Computed values

- akimotoite (MgSiO3) (R-3), Zr(Mg), 1 in 8: rev-vdW-DF2 total magnetization of the cell 1.999 Bohr magnetons, highest spin magnetic moment among all atomic sites 1.293 Bohr magnetons
- tetragonal IrRhNi2Al4 (P4/mmm), (110) surface, 6.2 Å film: DFT-LDA WF 4.89 eV
- Ta2Mo2Se5Te3 (P3m1): r2SCAN+rVV10 average DOS within approximately ±0.4 eV of the Fermi level 0.277 states/eV per atom, spin polarization near EF -4.24 %, highest spin magnetic moment among all atomic sites 0.430 Bohr magnetons
- monoclinic Cd3Hg2Se2Te3 (Cm), neutral Vac(Te) (next to 4 Cd), 30-atom cell, from the pure elements: DFT (PBEsol) defect formation enthalpy ΔHf 2.44 eV